Calculated properties

Ca2IrZn3Ge4 [#115] by r2SCAN → R at λ = 450 nm 53 %, R at λ = 550 nm 49 %, R at λ = 633 nm 58 %, R at λ = 650 nm 60 %
Ca6In2O [Fm-3m] by r2SCAN → elastic constant C11 39.6 GPa, elastic constant C12 35.5 GPa, elastic constant C44 33.8 GPa
Ce4PaO10 [#139] by r2SCAN → net magnetization 0.07 μB per atom
LaMoO4 [#63] by r2SCAN+U → electron band mass 2.40 m0